Simulation summary

GaCoGe [Pnma, no. 62]
functional: DFT-r2SCAN
remark: metallic, and in good metals electrons carry most of the heat
bulk over shear modulus: 2.11
longitudinal sound speed: 5.13 km/s
transverse sound speed: 2.77 km/s
mean sound speed: 3.09 km/s
Debye temperature: 378 K
minimum lattice thermal conductivity: 1.0 W/(m K)

Y4C2TeS [P-6m2]
functional: DFT-r2SCAN
mean Bader charge (Y): 1.84 e
mean Bader charge (C): -2.30 e
mean Bader charge (Te): -1.28 e
mean Bader charge (S): -1.48 e

LT-NiMg2H4
functional: r²SCAN + spin-orbit coupling
valence spin splitting: 0.00 meV
valence spin splitting coefficient α: 0.00 eV Å
conduction spin splitting: 0.00 meV
conduction spin splitting coefficient α: 0.00 eV Å

C22H30N12O8Zn [P-1, no. 2]
functional: r²SCAN+rVV10
hole mass (at 8° from a): 7.9 m_e
hole mass (at 12° from the normal to the ac plane): 25 m_e